| compound | symmetry | system | functional | result |
|---|---|---|---|---|
| FeCoSi | Pnma | - | rVV10 | density of states within about 0.4 eV of the Fermi level 1.002 states/eV per atom; spin polarisation near the Fermi level -38.82 %; largest spin moment on one atom 1.809 μB |
| MgNbFeCo | P4/nmm | superlattice with 1/1 periodicity | hybrid DFT (HSE06) | density of states within about 0.4 eV of the Fermi level 0.117 states/eV per atom |
| V₂CrAl | P4₂/mmc | - | SCAN | density of states within about 0.4 eV of the Fermi level 1.162 states/eV per atom |
| Zr2FeZn | P4/mmm | - | DFT (r2SCAN) | density of states within about 0.4 eV of the Fermi level 0.705 states/eV per atom; spin polarisation near the Fermi level -2.78 %; largest spin moment on one atom 1.831 μB |
| La₂Rh₂Pd₂BiSbAs₂ | P4mm | superlattice with 1/1 periodicity | DFT (r2SCAN) | density of states within about 0.4 eV of the Fermi level 0.415 states/eV per atom |
| Sb3S2 | R-3m | - | DFT (PBEsol) | density of states within about 0.4 eV of the Fermi level 0.514 states/eV per atom |
| C15 ScAl₂ | Fd3̄m | - | DFT (r2SCAN) | density of states within about 0.4 eV of the Fermi level 0.519 states/eV per atom; shear modulus (Hill average) 78.34 GPa; Young's modulus (Hill average) 184.5 GPa; elastic constant C11 209.9 GPa; elastic constant C12 38.19 GPa; elastic constant C44 73.68 GPa |
| Ti6SnPb | Pm-3 | 1 + 1 superlattice | rMS-RPBEl | density of states within about 0.4 eV of the Fermi level 1.450 states/eV per atom |